Compound, Symmetry, Functional, Volume [Å³ per atom]
cubic Yb4Os7Ge6, Im-3m, DFT-r2SCAN, 16.6
monoclinic Ni8CrGe7Te8O48, C2, r2SCAN+U, 10.6
tetragonal Co3Ni4ZnGa4, P4/mmm, DFT-r2SCAN, 11.7
triclinic Cu16Al16GeTe15S16, P1, B3LYP, 23.8